Simulation summary

Crystal & Case & Method & Remark & Result \\
\hline
amorphous In-Ga-Zn oxide (In:Ga:Zn = 1:1:2) & Zn atom (bonded to 4 O; 2.77 Å from the defect) at an O vacancy holding one H (charge +1; as H on metal; the missing O was bonded to 2 In and 2 Zn; nearest metals In at 1.9 Å, Zn at 2.5 Å, In at 2.6 Å, Zn at 3.0 Å and Zn at 3.4 Å) & HSE06 on r2SCAN geometries & such values missed their lab check; a learned potential made the glass & zinc-67 quadrupolar coupling C_Q -33.9 MHz \\
Al2O3 on the As-terminated (001) face of In0.5Ga0.5As & Al atom (bonded to 4 O at 1.82 to 2.01 Å and 1 As at 2.50 Å; 1.3 Å into the amorphous Al2O3 from the interface) in a stack & HSE06 & one small model of the interface; the alloy is an ordered stand-in & ground-state intrinsic atomic orbital charge q_IAO of Al 1.13 e \\